Calculated properties

VASP (PBEsol) predicts that GaAs, doped with 10^19.8 cm⁻³ Be and 10^19.5 cm⁻³ Se, grown at 900 °C with anion share 0.5 has a base-10 logarithm of the hole concentration per cm³ of 19.50, a common logarithm of the compensating charge per cubic centimetre of 19.34 and a supersaturation Δμ of -0.130 eV.
Our DFT code (r2SCAN) gives GaAs–GaP alloy (50% GaP) doped with Be to 10^19.6 cm⁻³, grown at 720 °C, anion share 0.75 and a hydrogen partial pressure of 10^−1 bar, with a post-growth anneal at 550 °C a base-10 logarithm of the hole concentration per cm³ of 19.60, an acceptor ionization energy E_A of 0.0297 eV, a common logarithm of the compensating charge per cubic centimetre of 14.74 and a supersaturation Δμ of -0.0875 eV.
Our DFT code (r2SCAN) gives aluminum-doped 4H-SiC with a doping concentration of 10^18.4 cm⁻³, grown at 2175 °C, an anion share of 1 and a hydrogen pressure of 10^−3.5 bar (remark: hydrogen from H2 or its compound with the anion, whichever gives it the lower chemical potential) a base-10 logarithm of the hole concentration per cm³ of 17.75, an acceptor ionization energy E_A of 0.160 eV, a common logarithm of the compensating charge per cubic centimetre of 13.68 and a supersaturation Δμ of -1.76 eV.
VASP (PBEsol with hybrid band edges) predicts that tantalum-doped WS2 with a dopant concentration of 10^20.7 cm⁻³, annealed at 675 °C after growth at 800 °C, an anion share of 1 and a hydrogen partial pressure of 10^−4 bar (remark: hydrogen from H2 or its compound with the anion, whichever gives it the lower chemical potential) has a base-10 logarithm of the hole concentration per cm³ of 20.70 and a supersaturation Δμ of 0.505 eV.
VASP (PBEsol with hybrid band edges) gives GaSb with 10^19 cadmium dopant atoms per cubic centimetre, synthesized at 400 °C with the anion share set to 0.5 a base-10 logarithm of the hole concentration per cm³ of 19.00, a common logarithm of the compensating charge per cubic centimetre of 13.52 and a supersaturation Δμ of -0.0416 eV.
VASP (PBEsol with hybrid band edges) predicts that MoTe2 with 10^20.1 antimony dopant atoms per cubic centimetre, synthesized at 800 °C with the anion share set to 0 has a base-10 logarithm of the hole concentration per cm³ of 18.62 and a supersaturation Δμ of 0.149 eV.
VASP (PBEsol) predicts that GaAs–AlAs alloy (25% AlAs) doped with Be to 10^18.8 cm⁻³, grown at 400 °C, anion share 1 and a hydrogen partial pressure of 10^−1 bar, with a post-growth anneal at 400 °C has a base-10 logarithm of the hole concentration per cm³ of 18.80 and a supersaturation Δμ of -0.228 eV.
HSE (25% exact exchange in Si, 33% in Ge) defect energies with mass action gives 10^19.5 cm⁻³ Ga-doped Si–25 at.% Ge grown at a temperature of 900 °C a base-10 logarithm of the hole concentration per cm³ of 19.50 and a supersaturation Δμ of -0.198 eV.
Our DFT code (r2SCAN) predicts that SnSe, doped with 10^19.45 cm⁻³ Na, grown at 550 °C with anion share 1 has a base-10 logarithm of the hole concentration per cm³ of 20.14, a common logarithm of the compensating charge per cubic centimetre of 14.52 and a supersaturation Δμ of -0.262 eV.
Our DFT code (r2SCAN) gives tantalum-doped MoS2 with a dopant concentration of 10^18.5 cm⁻³, annealed at 675 °C after growth at 1000 °C, an anion share of 0.8 and a hydrogen partial pressure of 10^−4 bar (remark: hydrogen from H2 or its compound with the anion, whichever gives it the lower chemical potential) a base-10 logarithm of the hole concentration per cm³ of 18.02, a log₁₀(solubility/cm⁻³) of 20.81 and a supersaturation Δμ of -1.17 eV.
Our DFT code (r2SCAN) predicts that as-grown Si:Ga (Ga concentration 10^19 cm⁻³, growth at 700 °C) has a base-10 logarithm of the hole concentration per cm³ of 19.00, an acceptor ionization energy E_A of 0.0398 eV, a log₁₀(solubility/cm⁻³) of 19.67 and a supersaturation Δμ of -0.229 eV.
HSE06 defect energies in mass action predicts that 4H-SiC, doped with 10^19.65 cm⁻³ Al, grown at 2000 °C with anion share 0.5 and 10^−1 bar of hydrogen, annealed at 1200 °C (remark: hydrogen from H2 or its compound with the anion, whichever gives it the lower chemical potential) has a base-10 logarithm of the hole concentration per cm³ of 18.48, a common logarithm of the compensating charge per cubic centimetre of 16.52 and a supersaturation Δμ of -0.284 eV.